Computed values

We ran DFT (r2SCAN) on IrMg2Y (Cmcm) and found that its wavelength (dip in reflectance) is 470 nm and its reflectance (dip in reflectance) is 47 %.
When In4MgGeSe8 (R3m) is calculated with r2SCAN+rVV10, the wavelength (dip in reflectance) is 480 nm and the reflectance (dip in reflectance) is 27 %.
We ran DFT (r2SCAN) on TiSc3N4 (Cmmm) and found that its wavelength (dip in reflectance) is 720 nm and its reflectance (dip in reflectance) is 5 %.
We ran DFT (r2SCAN) on Pd2Ru3Nb3 (Pmmm) and found that its wavelength (dip in reflectance) is 440 nm and its reflectance (dip in reflectance) is 58 %.
We ran DFT (r2SCAN) on SnIn2Au2 (Cmcm) and found that its wavelength (dip in reflectance) is 700 nm and its reflectance (dip in reflectance) is 67 %.
We ran DFT (r2SCAN) on IrCoCr2 (I4/mmm) and found that its wavelength (dip in reflectance) is 480 nm and its reflectance (dip in reflectance) is 57 %.
We ran DFT (r2SCAN) on AlTaRu2 (P4/mmm) and found that its wavelength (dip in reflectance) is 720 nm and its reflectance (dip in reflectance) is 47 %.
When Ti6C3O2N (C2/m) is calculated with DFT (r2SCAN), the wavelength (dip in reflectance) is 470 nm and the reflectance (dip in reflectance) is 24 %.
We ran DFT (r2SCAN) on Zn3Ti5 (P4/mmm) and found that its wavelength (dip in reflectance) is 390 nm and its reflectance (dip in reflectance) is 45 %.
We ran DFT (r2SCAN) on Al5Cu2Hf (I4/mmm) and found that its wavelength (dip in reflectance) is 470 nm and its reflectance (dip in reflectance) is 54 %.
When Sc4Ru3Ag (P4/mmm) is calculated with DFT (r2SCAN), the wavelength (dip in reflectance) is 450 nm and the reflectance (dip in reflectance) is 39 %.
We ran DFT (r2SCAN) on Nb4CuC2S (P-6m2) and found that its wavelength (dip in reflectance) is 490 nm and its reflectance (dip in reflectance) is 46 %.